First-principles data

r2SCAN run on V at the Cu(111)/3C-SiC(111) coincidence interface with Si-terminated SiC, solute on the most compressed Cu site, one per 0.72 nm², 13:9 cell match, 13.9° rotation, SiC strain -1.4% and -1.4% (remark: not checked against measurements; an idealized interface, with no sites tried inside the SiC) finished: segregation energy from a substitutional site in bulk Cu (negative if bound) = -0.05 eV